{"compound": "rearranged, initially bare monoclinic HfO2(001) surface in which 5.7 O atoms per nm² have each been replaced by 2 Cl", "system": "reaction O(surface) + Cl2(g) → 2 Cl(surface) + 1/2 O2(g), in-plane supercell area: 1.05 nm2", "method": "r²SCAN+rVV10", "remark": "not checked against measurements; a rebuilt layer, which a real surface needn't reach", "mean differential reaction energy over the range from zero to this coverage [eV]": -0.83}
{"compound": "OH-terminated amorphous TiO2 (4.1 OH nm⁻²)", "system": "reaction O-[C4H12NSi]* + Hf(NMe2)4 → O-Hf(NMe2)3* + [C4H12NSi]NMe2* (Hf(NMe2)4 = tetrakis(dimethylamido)hafnium) at a full inhibitor layer of bis(dimethylamino)dimethylsilane (bound by SiMe2(NMe2)2 + H* → SiC4H12N* + C2H7N; 2.0 per nm²), 1.46 nm² surface unit cell, gas-phase pressure of 10 Pa", "method": "transition-state theory on r²SCAN+rVV10", "remark": "not checked against measurements; from a constrained structure, not a true saddle; one patch of a glass that a learned potential made; the true top may be higher; with estimated vibrations", "log10 A (s⁻¹), reaction from the adsorbed state, 250 °C": 9.2, "lg(k/s⁻¹) for the reaction starting from the adsorbed state, 250 °C": -0.3}
{"compound": "a-InGaZnO4 obtained at a quenching rate of 3 K ps⁻¹", "system": "Ga atom (bonded to 4 O at 1.82 to 1.89 Å), sample 8, generated by quenching, no defect introduced", "method": "r2SCAN meta-GGA", "remark": "such values missed their lab check; a learned potential made the glass", "quadrupole interaction constant C_Q of the ⁷¹Ga nucleus [MHz]": 18.0, "electric field gradient asymmetry parameter": 0.21}
{"compound": "one molecule of O2 on a suspended single-layer h-BN nanosheet with a V6 pore (one hexagon removed) whose 6 edge atoms are each decorated with one H", "method": "r²SCAN+rVV10", "remark": "the molecule can also react with the sheet", "ΔZPVE at the translocation transition state (free gas as reference) [eV]": 0.036}
{"compound": "gaseous W(CO)5(NH3)⁺", "system": "cation of: amminepentacarbonyltungsten", "method": "ωB97M-V//ωB97X-D3(BJ)", "multiplicity of the most stable spin state": 2}
{"compound": "RuCl2(CO)2* → RuCl2(CO)* + CO* on Ru(0001) precovered with 9.8 O atoms/nm²", "system": "periodic surface cell of 1.02 square nanometres", "method": "RPBE//rev-vdW-DF2", "remark": "the barrier may be too high, as the path starts above the reactants' lowest state", "barrier height from the adsorbed reactant to the transition state [eV]": 0.98, "change in apparent activation energy relative to the clean surface, both measured from the gas phase [eV]": 3.00}
{"compound": "gas-phase dissociation InMe(OEt) → In(OEt) + CH3", "method": "PBE0-D3(BJ)//ωB97X-D3(BJ)", "remark": "not checked against measurements", "bond dissociation energy D_0 [eV]": 0.67}
{"compound": "the reaction SiClCH3* → CH3* + SiCl* on Si-terminated tetragonal WSi2(112)", "method": "optB88-vdW//rev-vdW-DF2", "remark": "not checked against measurements", "ΔrE for separately adsorbed species [eV]": -0.11}
{"compound": "gas-phase ion-pair formation e⁻ + Zn(allyl) → Zn⁺ + allyl⁻ + e⁻", "method": "CCSD(T)//ωB97X-D3(BJ)", "remark": "not checked against measurements", "0 K thermochemical threshold energy [eV]": 9.05}
{"compound": "α-quartz SiO2", "system": "point defect C_O, charge 0, spin 1, about C1 symmetry, nucleus: C with 2 Si at 1.79 Å, part of the defect and with the most spin", "method": "PBEsol on HSE06 geometries", "isotropic ¹³C hyperfine coupling constant [MHz]": 90.2, "anisotropic ¹³C HFC A_aniso (A∥ = A_iso + 2A_aniso) [MHz]": -35.2, "atomic spin population (Voronoi partitioning) [electrons]": 1.637}
{"compound": "amorphous In-Ga-Zn oxide (In:Ga:Zn = 1:1:2)", "method": "r2SCAN meta-GGA", "remark": "a learned potential made the glass", "average Bader charge of In [e]": 1.93, "average Bader charge of Ga [e]": 1.93, "average Bader charge of Zn [e]": 1.31, "average Bader charge of O [e]": -1.30}
{"compound": "a free-standing (110) film of 8 cation layers cut from monoclinic (P21/c) Hf0.5Zr0.5O2", "system": "Hf and Zr in alternate planes, with 1 H2O taken up on each face per 38 Å² cell", "method": "one-shot HSE06 on r²SCAN+rVV10 orbitals and geometries", "remark": "not checked against measurements; sensitive to the arrangement of H", "IP − IP_bare (each from the bulk valence band edge and averaged over both faces) [eV]": 0.76}